Simulation summary

Calculations on an N atom (in H8NSi3; bonded to 3 Si) of reacted trisilylamine (split into H8NSi3 (on Si) and H (on Si)) on bare Si(100), with buckled dimers (p(2×2)) (coverage 0.85 per nm²) with HSE06 ΔSCF on r2SCAN+rVV10 geometries (remark: its lab check passed, but had no case like this; other products may be lower) yield a BE(N 1s) relative to E_vac of the surface prior to adsorption (single-line experimental calibration) of 403.32 eV. With LDA on r2SCAN+rVV10 geometries, we obtain for a short-circuited W(110)/Hf0.5Zr0.5O2(001)/W(110) capacitor with a polar Pca2_1 film (8-cation-plane ordered alloy film, ε_biaxial = +1%, W (bcc) strained to match, abrupt contacts, single-domain state, P vs. cubic fluorite) (remark: not checked against measurements) an Ez in the film (+z along the out-of-plane polarization) of 1.5 MV/cm. Calculations on the gas-phase electron-impact dissociative ionization SiCl3(OCH2CF3) + e⁻ → SiCl2(OCH2CF3)⁺ (rearranged) + Cl + 2e⁻ with r2SCAN-D4//ωB97X-D3(BJ) (remark: not checked against measurements) yield a 0 K thermochemical limit for the reaction of 11.36 eV. With optB88-vdW//rev-vdW-DF2, we obtain for the reaction cyclo[C(CHCH2)CHCHCHCH]* + O* → cyclo[C(CHCH)CHCHCHCH]* + OH* on Ru(0001) (remark: the same calculation in rev-vdW-DF2 missed its lab check) a ΔE‡ from the separately adsorbed reactants of 1.67 eV. Calculations on a Ga atom (bonded to 5 O; 3.59 Å from the defect) at an O vacancy holding one H (charge -1; as H on metal; the missing O was bonded to 1 In and 2 Ga; nearest metals Ga at 1.6 Å, Ga at 2.2 Å, In at 2.5 Å, Ga at 2.7 Å and Ga at 3.5 Å) in amorphous indium gallium zinc oxide with an atomic ratio of In:Ga:Zn = 2:3:1 with r2SCAN (remark: such values missed their lab check; a learned potential made the glass; it may ionize in a larger cell; metals trap two of the electrons, and in HSE06 such forms are almost never as stable as charge +1) yield a ⁷¹Ga quadrupolar coupling constant C_Q of -20.8 MHz and a ηQ of 0.59. Calculations on a vacancy–hafnium defect pair (V_{In}–Hf_{In}) in ZnGaInO4 in P2/m (row-ordered Ga/Zn, charge state -1, S = 1/2, at the In site (6 O, average distance 2.19 Å) and the In site (6 O, average distance 2.19 Å), approximately C1 symmetry) with HSE06 yield a sum of Ga atomic spin populations of 0.00 electrons, a sum of Hf atomic spin populations of 0.00 electrons, a sum of In atomic spin populations of -0.01 electrons, a sum of O atomic spin populations of 1.00 electrons and a sum of Zn atomic spin populations of 0.01 electrons. Calculations on Cu self-diffusion along the Σ11 (113)[1-10] symmetric tilt grain boundary in fcc Cu with PBEsol (remark: the same calculation in r2SCAN missed its lab check) yield a v_Cu migration energy, [1-10] direction of 0.27 eV, a v_Cu migration energy, [33-2] direction of 0.74 eV, a migration energy of the Cu self-interstitial atom (SIA) in the [1-10] direction of 0.56 eV and a migration energy of the Cu self-interstitial atom (SIA) in the [33-2] direction of 0.56 eV. With ωB97M-V//PBE0-D3(BJ), we obtain for the gas-phase reaction CaEt2 → CaEt + Et (remark: not checked against measurements) a bond strength as the dissociation enthalpy at T = 298 K of 189.4 kJ mol⁻¹, a ΔGr at 298 K and 1 bar of 142 kJ mol⁻¹, a ΔGr at 500 K and 1 bar of 107 kJ mol⁻¹ and a ΔGr at 700 K and 1 bar of 72 kJ mol⁻¹. Calculations on GaHf2Sb3 in P-4m2 (r2SCAN-relaxed structure) with r2SCAN yield a ballistic-limit conductance per cross-sectional area, current crossing the (001) plane of 0.170 ×10¹⁵ S/m², a ballistic-limit conductance per cross-sectional area, current crossing the (100) plane of 0.458 ×10¹⁵ S/m², a ballistic-limit conductance per cross-sectional area, current crossing the (110) plane of 0.404 ×10¹⁵ S/m², a ballistic-limit conductance per cross-sectional area, current crossing the (101) plane of 0.423 ×10¹⁵ S/m² and a ballistic-limit conductance per cross-sectional area, current crossing the (111) plane of 0.391 ×10¹⁵ S/m². With r2SCAN-D4//ωB97X-D3(BJ), we obtain for gaseous Ir(O2CH) (name: (formato)iridium) (remark: not checked against measurements; a ground state's spin is unsure) a first vertical ionization energy of 8.58 eV, an adiabatic ionization energy of 8.10 eV, a vertical first electron affinity of 1.53 eV and an adiabatic EA with rearrangement of the anion of 2.07 eV. Calculations on the B + F dissociation channel of the isolated BF molecule with PBE0-D3(BJ)//ωB97X-D3(BJ) (remark: not checked against measurements) yield a bond strength (BDE, 0 K) of 7.67 eV. Calculations on the gas-phase dissociation ZrCl3(StBu) → ZrCl2(StBu) + Cl with ωB97M-V//ωB97X-D3(BJ) (remark: not checked against measurements) yield a bond strength (BDE, 0 K) of 4.96 eV. Calculations on a vacancy–beryllium defect pair (V_{In}–Be_{In}) in cubic In2O3 (in the lowest-energy configuration along its migration path) with r2SCAN (remark: the pair may not be bound; a rival form or path lies close; an unsure charge correction; not checked against measurements) yield a charge-state -4 relaxation volume, Fermi level pinned to the valence band edge of 4.8 Å³ and a relaxation volume in charge state -4 with the Fermi level at the conduction band minimum of -16.8 Å³. With ωB97M-V/SMD//B3LYP-D4, we obtain for the NH3-aided breaking of the Si-F bond of Si(OH)3-F by H2O under aqueous conditions (explicit solvation by 3 further H2O, 1 mol dm⁻³ etchant, by an associative mechanism) (remark: this method missed its lab check) an activation free energy at 25 °C (largest rise from the reactants or any earlier minimum) of 36.5 kJ mol⁻¹, a log10 of the reaction rate per bond in 1/s from the Eyring equation at 25 °C with 1 M etchant of 6.4 and a base-10 logarithm of the second-order rate constant per bond in L/(mol·s) from the Eyring equation at 25 °C and infinite dilution of 6.4. Calculations on Ge on Si's site next to a vacancy of C in 4H-SiC in P63mc (4H polytype, charge +1, spin 1/2, on the hexagonal site of Si and the quasi-cubic site of C, about Cs symmetry, nucleus: Si with 3 C at 1.85 to 1.90 Å, with the most spin, mean of 2 alike) with HSE06 (remark: the isotropic part lacks core polarization) yield an A_iso(²⁹Si) of -126 MHz and an anisotropic part b of the silicon-29 hyperfine interaction (where A∥ = a + 2b) of -17.7 MHz. With rev-vdW-DF2, we obtain for an ordered monolayer of the carboxylic acid C3H6O2 (R-COOH → RCOO* + ½ H2, R = ethyl) on unmodified cobalt (0001) (areal density 5.44 nm⁻², 2-molecule supercell) a mean molecule–substrate bond count of 2 per molecule and a mean molecule–substrate oxygen–cobalt bond distance of 1.98 angstrom. Calculations on the band of the rock of CH3 bonded to Si (mixed with the antisymmetric Si-C stretch of CH3 bonded to Si; the 4th highest in wavenumber of 4 such; one mode per cell) at the reacting site after the step O-H* + SiMe3Cl → O-SiMe2Cl* + CH4 on α-cristobalite SiO2(101) surface with 4.9 single silanol groups per nm² (simulation cell of 1.6 nm²) with PBEsol (remark: not checked against measurements; the product may have lower forms; rough, from few k-points) yield an IIR per cell (in-plane, x + y) of 38 km/mol. Calculations on reacted SiH2I2 (split into H2ISi (on Ge and Si) and I (on Si)) on bare Si0.5Ge0.5(100), with buckled dimers (p(2×2)) (coverage 0.82 per nm²) with r2SCAN on r2SCAN+rVV10 geometries (remark: one random arrangement of the alloy; other products may be lower) yield a vacuum-level shift upon adsorption (vs. the adsorbate-free surface) of -0.36 eV. Calculations on Mo(CO)(NO)(a) → Mo(NO)(a) + CO(a) on the molybdenum (110) surface with rev-vdW-DF2 (remark: this method puts whole depositions too far uphill; a ligand is bound by another atom than usual) yield an energy of reaction with all species adsorbed separately of 0.64 eV. With HSE06-D3//r2SCAN+rVV10, we obtain for O3 on hydroxylated monoclinic HfO2(-111) with 2.3 terminal and 2.3 bridging OH per nm² (molecular adsorption, coverage 0.76 nm⁻²) (remark: not checked against measurements) a binding energy to the surface (negative if bound) of -0.46 eV. With optB88-vdW//rev-vdW-DF2, we obtain for the surface reaction AlO_ad → Al_ad + O_ad on the Al termination of RuAl(100) (remark: the same calculation in rev-vdW-DF2 missed its lab check) a forward activation barrier from the adsorbed reactant of 1.17 eV. Calculations on the reaction Mo(PhEt)2 → Mo(PhEt)* + PhEt* (Mo(PhEt)2 = bis(ethylbenzene)molybdenum) at a full inhibitor layer of pyridine (bound by pyridine → C5H4N* + ½ H2; 4.5 per nm²) on bare TiN(100) (1.78 nm² cell, gas at 10 Pa) with transition-state theory on optB88-vdW//r2SCAN+rVV10 (remark: not checked against measurements; from a constrained structure, not a true saddle; its electronic state is in doubt; with estimated vibrations) yield a common logarithm of the forward reaction rate coefficient (per second, from the adsorbed state) at 250 °C of -69.2. Calculations on V_O–S complex near the a-SiO2/a-InGaZnO4 interface, model 2 (1.3 Å into the a-InGaZnO4 from interface 2) with HSE06 (remark: one site in one model; shallow levels aren't counted; includes a wider rearrangement of the stack; its depth differs with its charge) yield a stable charge state q at EF = EV (amorphous InGaZnO4) of 4 e and a stable charge state with the Fermi level at the conduction band minimum of a-InGaZnO4 of 0.00 e. With TASK on r2SCAN+rVV10 geometries, we obtain for a T-phase (P4mm) PbZr0.5Ti0.5O3 (001) layer between two grounded Ag (001) contacts (17 cation planes thick, ending in PbO, ordered alloy, fcc Ag strained to fit the film, single domain) (remark: not checked against measurements; an interface reacted) an Ez in the film (+z along the out-of-plane polarization) of -1.1 MV/cm. Calculations on the reaction Si-N + HF → Si-F + H-N of one molecule with one Si-N bond in hydrogenated amorphous silicon carbonitride (SiCN:H) with 39% H (modelled as Si36N22C28H54) (at one 1.76 Å bond picked for a low transition state, with the attacked Si bonded to 1 H, 1 N and 2 C, and the leaving N to 3 Si at angles of 106° and 117° to the bond) with PBE0-D3(BJ) on r2SCAN+rVV10 geometries (remark: the glass is a bond-switching model) yield a calculated Γ-point band gap of the cell before the molecule is introduced of 5.49 eV, a calculated supercell band gap at Γ with the unreacted molecule nearby of 5.54 eV and a calculated Eg(Γ) of the product cell of 5.60 eV. Calculations on a Ga atom (neighbours O at 1.81, 1.83, 1.89 and 1.91 Å; nearest metal In at 3.03 Å) in amorphous indium gallium zinc oxide with an atomic ratio of In:Ga:Zn = 1:3:2 (undefected host, quenched structure no. 4) with LAK ΔSCF on r2SCAN geometries (remark: not checked against measurements; a learned potential made the glass) yield a core-electron binding energy shift ΔCEBE of Ga 2p from the Ga mean in the defect-free film of -0.02 eV. With r2SCAN, we obtain for an O atom (bonded to 4 Zn at 1.95 to 2.10 Å) in amorphous indium-zinc oxide (1:5 In:Zn) (undefected host, quenched structure no. 2) (remark: such values missed their lab check; a learned potential made the glass) a ¹⁷O QCC (C_Q) of -1.67 MHz and a ηQ of 0.77. Calculations on AlHMe2 adsorbed on bare C54-TiSi2(001) (coverage 0.64 per nm², intact) with r2SCAN+rVV10 (remark: the thin slab distorts; the surface is metastable, as it has a lower form; at best metastable, as a reacted form is lower in r2SCAN+rVV10) yield a largest C-H bond length change upon adsorption of 0.017 angstrom. With transition-state theory on r2SCAN+rVV10, we obtain for the reaction [CH3O3S]* + HfCl4 → Cl* + [CH3O3S]HfCl3 at a full inhibitor layer of methanesulfonic acid (bound by MeSO3H + NH2* → CH3SO3* + NH3; 3.4 per nm²) on amorphous Si3N4 with 4.3×10¹⁴ cm⁻² NH2 and 4.3×10¹⁴ cm⁻² NH (1.16 nm² supercell, gas pressure 10 Pa) (remark: not checked against measurements; its edge-sharing tetrahedra may be unusually reactive; one patch of a glass that a learned potential made; the slab has a lower form; with estimated vibrations) an Arrhenius desorption energy E_des of the gaseous product, T = 250 °C of 1.00 eV, a log10 of the pre-exponential factor for product desorption in s⁻¹ at 250 °C of 19.3 and a base-10 logarithm of the product desorption rate constant in s⁻¹ at 250 °C of 9.7. With r2SCAN, we obtain for [001](100) slip in PdCu in Pm-3m (remark: not checked against measurements) a γ_usf with in-plane atomic positions held fixed and relaxation along the plane normal of 1229 mJ/m², a normalized displacement at the GSFE curve maximum, with atoms relaxed only normal to the fault plane of 0.5 and a theoretical shear strength from the maximum slope of the γ-surface slip path, with relaxation only perpendicular to the slip plane of 14.92 GPa. Calculations on single In atom on a freestanding h-BN sheet, one layer thick, with one N atom removed (at the site where it settles coming from above, 71 atoms per repeat unit of the sheet) with HSE06+rVV10 on r2SCAN+rVV10 geometries yield a highest occupied eigenvalue aligned to the electrostatic vacuum potential on the atom's side of -4.37 eV and a LUMO energy relative to the vacuum level on the atom's side of -2.46 eV. With HSE06, we obtain for a hydrogen–fluorine defect pair (H_{i}–F_{i}) in monoclinic ZrO2 (charge -1, spin 1/2, about C1 symmetry, nucleus: Zr with 7 O at 2.06 to 2.23 Å, 3.42 Å from the atom with the most spin) (remark: this charge is never the stable one) a local spin population from Voronoi analysis of 0.030 electrons, a s contribution to the site's PAW-sphere spin magnetisation of 0.004 electrons and a d-orbital spin population in the atom's PAW sphere of 0.023 electrons.